First-principles data

hydroxylated monoclinic HfO2 (-111) facet with 2.3 terminal OH and 2.3 μ-OH groups per nm², O atom (bonded to Ru; one of 2 alike) of intact adsorbed RuO4, at a coverage of 0.76/nm² by r2SCAN ΔSCF on r2SCAN+rVV10 geometries (remark: its lab check passed, but had no case like this) -> initial-state O 1s chemical shift referenced to the substrate signal 2.20 eV
Ir(111) (clean surface), C atom (bonded to N and 2 C, and to Ir of the surface; one of 2 alike) of intact adsorbed benzotriazole, at a coverage of 0.98/nm² by r2SCAN ΔSCF on r2SCAN+rVV10 geometries (remark: not checked against measurements) -> core-level C 1s binding-energy shift (relative to C bonded to N and 2 C in gaseous benzotriazole, 1.38, 1.40 and 1.41 Å from its heavy neighbours, after adding the adsorbate-free surface's work function) -0.32 eV, initial-state part of the C 1s shift (relative to C bonded to N and 2 C in gaseous benzotriazole, 1.38, 1.40 and 1.41 Å from its heavy neighbours, after adding the adsorbate-free surface's work function) 2.60 eV, final-state (screening) part of the C 1s shift (relative to C bonded to N and 2 C in gaseous benzotriazole, 1.38, 1.40 and 1.41 Å from its heavy neighbours, after adding the adsorbate-free surface's work function) -2.92 eV
H⁺ release from aqueous [Rh(OH)2(H2O)4]⁺ to form dissolved [Rh(OH)3(H2O)3] by DLPNO-CCSD(T)/CBS//B3LYP-D4 plus ωB97M-V/SMD solvation with no outer waters and a literature proton hydration energy (remark: the same calculation in ωB97M-V/SMD missed its lab check; the method's mean absolute error on like measurements is 4.4 log units) -> acid ionization constant (pK_a) at 25 °C 6.6
2×1-reconstructed Si(100) slab with both atoms of every dimer singly Cl-terminated, C atom (in CH3; bonded to 3 H, and to Si of the surface) of reacted GaMe3 (split into C2H6ClGa (with Cl from the slab, with no bond to the surface) and CH3 (on Si)), at a coverage of 0.85/nm² by HSE06 ΔSCF on r2SCAN+rVV10 geometries (remark: not checked against measurements; other products may be lower) -> C 1s binding energy shift with respect to C bound to 3 H and one Ga in gaseous trimethylgallium -0.21 eV
interstitial hydrogen near the GeO2/Ge(001) heterointerface, depth of 2.4 Å in amorphous GeO2 from interface 1, 1 O neighbor(s) in charge state +1, 1 O neighbor(s) in charge state -1 by DFT-HSE06 (remark: one site in one model; the H stays a proton, with its electrons on the stack's own atoms; this method missed its lab check) -> vertical charge transition level above the Ge VBM (charge 0 → -1) 0.46 eV, reorganization energy in the final charge state, q = 0 → -1 0.43 eV, configuration coordinate displacement ΔQ for the 0/-1 transition 5.2 amu^½ Å
the gas-phase dissociative electron attachment e⁻ + Hf(OMe) → Hf + OCH3⁻ by ωB97M-V//ωB97X-D3(BJ) (remark: not checked against measurements; an atom's spin-orbit lowering may be too small) -> 0 K thermochemical limit for the reaction 3.69 eV
low-density a-InGaZnO4 (4.75 g/cm³) with interstitial H, site-averaged value by HSE06 (relaxed in HSE06) + transition-state theory with r2SCAN prefactors (remark: a learned potential made the glass; not checked against measurements; in r2SCAN it would probably ionise first at some sites) -> log10(k/s⁻¹) of the lowest-barrier metal-to-metal H hop at 100 °C, q = -1 3.6, log10(k/s⁻¹) of the lowest-barrier metal-to-metal H hop at 250 °C, q = -1 6.3, log10(k/s⁻¹) of the lowest-barrier metal-to-metal H hop at 400 °C, q = -1 7.8
a-In–Ga–Zn–O with cation ratio In:Ga:Zn = 4:2:3, In atom (bonded to 6 O; 3.70 Å from the defect) at an O vacancy holding one H (charge -1; as H on metal; the missing O was bonded to 2 In and 1 Ga; nearest metals Ga at 1.7 Å, In at 2.1 Å, Zn at 2.7 Å, In at 3.4 Å and Zn at 3.5 Å) by HSE06 on r2SCAN geometries (remark: such values missed their lab check, which had only other elements; a learned potential made the glass; it may ionize in a larger cell; metals trap two of the electrons, and in HSE06 such forms are almost never as stable as charge +1; includes a lasting rearrangement of the glass) -> ¹¹⁵In nuclear quadrupole coupling constant (C_Q) -168 MHz
hafnium monosilicide (HfSi) (space group Pnma), vacancy-mediated Hf self-diffusion jump, 3.33 Å hop along (-0.35, 0.5, 0.25) in fractional coordinates by RPBE + a wind-force scattering model (remark: the same calculation in r2SCAN missed its lab check; its sign is often wrong in transition metals) -> K (= Z*w·ρ, j ∥ jump direction, negative along the electron flow) -91 μΩ·cm
clean (100) surface of TiN, reaction RuO4 → RuO3* + O* at a full inhibitor layer of ethanethiol (bound by EtSH → C2H5S* + ½ H2; 5.0 per nm²), less one molecule per cell,, 1.78 nm² supercell by rev-vdW-DF2//r2SCAN+rVV10 (remark: not checked against measurements; its electronic state is in doubt; other bonds change too; the inhibitors move aside, over an unknown barrier) -> ΔE‡ relative to the separated reactants -4.40 eV, barrier height measured from the adsorbed state 1.25 eV, ΔE‡ shift of the TS level by the inhibitor (inhibited − uninhibited, best site on each) 1.22 eV, ΔEr for forming the adsorbed products from the non-interacting reactants -4.64 eV
rupture of the Ge–Cl bond on acid (H3O⁺) hydrolysis of Ge(OH)3-Cl in water, extra explicit waters: 3, etchant: 1 M, mechanism: associative by PBE0-D3(BJ)/SMD//B3LYP-D4 (remark: this method missed its lab check; the change with temperature is unreliable; probably too high, as the hydronium must stay beside the bond) -> decadic logarithm of the Eyring–Polanyi rate per bond in s⁻¹ at 80 °C with etchant at 1 mol dm⁻³ -0.3, decadic logarithm of the Eyring–Polanyi rate per bond in s⁻¹ at 160 °C with etchant at 1 mol dm⁻³ 0.0
the gas-phase dissociative ionization e⁻ + InH2(NMe3) → InH2⁺ + NMe3 + 2 e⁻ by ωB97M-V//ωB97X-D3(BJ) (remark: not checked against measurements) -> 0 K thermochemical limit for the reaction 7.43 eV
Al(C2H5)2Br(a) → Al(C2H5)Br(a) + C2H5(a), Al3Sc(111), Al/Sc termination by harmonic transition-state theory on r2SCAN+rVV10//rev-vdW-DF2 (remark: the same calculation in rev-vdW-DF2 missed its lab check on barriers) -> decadic logarithm of the forward rate coefficient in s⁻¹ at 200 °C 7.0, decadic logarithm of the forward rate coefficient in s⁻¹ at 300 °C 7.9, decadic logarithm of the forward rate coefficient in s⁻¹ at 400 °C 8.5, base-10 logarithm of the per-site reverse rate constant in s⁻¹ at 300 °C and unit coverages 6.8, log10 of the probability of reaction per surface impingement from the gas at 300 °C 0.0
a free-standing (0001) film of 6 cation layers cut from wurtzite (P63mc) AlN, 2×2 cell, with 2 × (F⁻ added on the positive face and H⁺ added on the negative face) per 33 Å² cell by LDA on r2SCAN+rVV10 geometries (remark: not checked against measurements; includes the effect of the field from its faces' net charge) -> surface excess energy per unit area relative to the parent crystal and gaseous HF at 0 K, averaged over both sides 0.784 J m⁻², 0 K formation energy E_form relative to wurtzite bulk (P63mc) and HF(g) 135.8 meV per cation, formation energy per pair of surface charges from the clean film and HF (negative when energetically favoured) -6.088 eV
wurtzite Al0.83Sc0.17N doped with 4.17% Lu on the cation sites, no applied stress, one SQS realization with cell contents Al38Sc8Lu2N48 by DFT-PBEsol -> piezoelectrically stiffened longitudinal sound velocity along the c axis 8.83 km/s
O-loss channel forming IrBr3⁻ in DEA to gaseous IrOBr3 by B2GP-PLYP-D3(BJ)//ωB97X-D3(BJ) (remark: not checked against measurements; a ground state's spin is unsure) -> 0 K thermochemical limit for the reaction 1.13 eV
gallium nitride (GaN), Fe–P defect pair (FeGa–PN), charge +1, C3v symmetry, atom: the defect's P, with 1 Fe and 3 Ga as neighbours by DFT-r2SCAN -> Einstein frequency along the stiffest axis (all other atoms fixed) 385 cm-1, Einstein-oscillator wavenumber ν̃_E for one atom vibrating along its second-stiffest axis in an otherwise rigid lattice 384 cm-1, single-atom vibrational frequency in the softest direction with all other atoms frozen 382 cm-1
a-In–Ga–Zn–O with cation ratio In:Ga:Zn = 10:1:1, O atom (bonded to 3 In at 1.99 to 2.16 Å), pristine, quenched model 4 by LAK on r2SCAN geometries (remark: such values missed their lab check; a learned potential made the glass; the sign means little, as η is near 1) -> ¹⁷O NMR quadrupolar coupling parameter C_Q 3.93 MHz
gaseous HfCl2(OH)2, name: dichlorodihydroxohafnium by PBE0-D3(BJ)//ωB97X-D3(BJ) (remark: not checked against measurements) -> vertical ionization potential 10.94 eV, IP_ad 10.50 eV, adiabatic electron affinity 0.22 eV, negative-ion vertical detachment energy 2.13 eV
a single Cu adatom on one layer of pseudomorphic Pd on W(110) by r2SCAN+rVV10 (remark: not checked against measurements; the added element's arrangement is assumed) -> Ed (hopping, easiest direction) 0.285 eV
In-doped Si3Ge (P-4m2, 6.25% of Ge sites substituted, 7.5×10²⁰ cm⁻³), ordered alloy, periodically repeated neutral dopants, lattice constants fixed at the undoped r2SCAN values, no SOC by DFT-r2SCAN (remark: not checked against measurements) -> hole Fermi energy Ev − EF of the undoped host at equal hole density in the rigid-band approximation 0.285 eV, electronic density of states at EF from the undoped band structure, held rigid with the same number of valence band holes 4.4e+21 per eV per cm³
splitting of a free RuCl2(OH) molecule into neutral RuCl(OH) and Cl fragments by PBE0-D3(BJ)//ωB97X-D3(BJ) (remark: not checked against measurements; a ground state's spin is unsure) -> ΔE_diss(0 K) 2.70 eV
transition-state structure for O diffusing into the Rh(111) slab, oxygen coverage 1.8 nm⁻², connecting the most favorable sites at most 2.15 Å and 2.15–4.3 Å beneath the surface by rev-vdW-DF2 -> height h of O above the top atoms of the bare surface -1.94 angstrom, closest oxygen–rhodium contact distance 1.90 angstrom, QTAIM charge of O -0.79 e
gaseous CoH(CO)⁻, anion of: carbonylhydridocobalt by ωB97M-V//ωB97X-D3(BJ) (remark: spin-contaminated) -> spin multiplicity of the ground state 2
ruthenium (Ru) (space group P63/mmc), (2-1-10) facet, vicinal, unreconstructed, terrace plane: (10-10), terrace termination: short d12, edge termination: lowest PBEsol energy, min. CN: 7 (Ru) by DFT-PBEsol (remark: not checked against measurements) -> electron work function 4.51 eV; vs measured: Ru (hexagonal close packed, P63/mmc): work function 4.71 eV
wurtzite ZnO doped with 8.33% Be on the cation sites, no applied stress, one SQS realization with cell contents Zn44Be4O48 by DFT-HSE06 (remark: not checked against measurements) -> basal-plane static dielectric constant at fixed strain 8.20, clamped static relative permittivity along the c axis 9.15
tetragonal (P42/nmc) ZrO2 with Sc on 6.25% of the cation sites and compensating vacancies on 1.56% of the O sites, clamped to the polar phase's (111) plane at +3% biaxial strain, in its own lowest orientation, one quasi-random Zr30Sc2O63 cell by DFT (LDA) (remark: not checked against measurements; the tetragonal cell is distorted, and is tetragonal only on average) -> theoretical bandgap energy (counting any defect levels) 3.77 eV
gallium arsenide (GaAs), Mg substituting for Ga (MgGa), charge -1, defect conc. 1E20 cm-3, w/o free-carrier scattering by PBEsol (partly with r2SCAN force constants) + T-matrix and Boltzmann transport (remark: the same calculation in r2SCAN missed its lab check on dopants that give free carriers; the defect's scattering is probably a little low) -> mean phonon-defect scattering rate at 0.5 THz (force-constant perturbation only) 0.031 ns⁻¹, mean phonon-defect scattering rate at 1 THz (force-constant perturbation only) 0.74 ns⁻¹, mean phonon-defect scattering rate at 1.5 THz (force-constant perturbation only) 19 ns⁻¹, mean phonon-defect scattering rate at 2 THz (force-constant perturbation only) 58 ns⁻¹, mean phonon-defect scattering rate at 3 THz (force-constant perturbation only) 34 ns⁻¹, mean phonon-defect scattering rate at 4 THz (force-constant perturbation only) 2.5 ns⁻¹
OH-terminated α-cristobalite SiO2(101) bearing 4.9 single Si–OH groups per square nanometer, O atom (in Cl2HHfO2; bonded to H, O and Hf) of the adsorbed product of the step O-HfCl3* + H2O2 → O-HfCl2(OOH)* + HCl (earlier: HfCl4 binds at O-H and loses Cl as HCl), at a coverage of 0.61/nm² by r2SCAN on r2SCAN+rVV10 geometries (remark: the product may have lower forms; less sure, as electrons probably drifted into a level that the hole pulls down) -> QTAIM charge of O in the presence of the core hole, including the hole's charge -0.50 e, ΔN_Bader of the adsorbate (core-hole state minus ground state, overestimates charge transfer) 0.20
sphalerite-type Al0.67Sc0.33N in which compensating vacancies account for 4.17% of the cation positions and 4.17% of the N positions, no applied stress, one SQS realization with cell contents Al30Sc16N46 by DFT (LDA) (remark: the same calculation in HSE06 missed its lab check) -> theoretical bandgap energy (counting any defect levels) 1.47 eV
gas-phase reaction AlCl2(OH) → AlCl(OH) + Cl by ωB97M(2)//PBE0-D3(BJ) (remark: not checked against measurements) -> BDE_298 485.8 kJ mol⁻¹
2H-MoS2 (space group P63/mmc), Ge on S's site by DFT-HSE06 -> zero-phonon line for hole capture in charge state -2 1.01 eV, relaxation energy E_rel (hole capture, initial charge -2) 0.13 eV, mean phonon energy ħω for hole capture at q = -2 25 meV, lower bound on the electron–phonon coupling strength (Huang–Rhys S) for hole capture at defect charge -2 5.2, classical activation energy for non-radiative capture of a hole by the defect with charge -2 1.48 eV, emission maximum assuming radiative hole capture by a center of charge -2 0.88 eV